First-principles data

| formula | system | theory | remark | layer-layer binding energy per vdW interface [meV Å⁻²] |
|---|---|---|---|---|
| few-layer InSe (3 layers, stacking order AbbA-BccB-CaaC) | stacking written from the bottom layer up, anion sites capitalized | optB86b-vdW | not checked against measurements; sensitive to the choice of valence shells | 18.84 |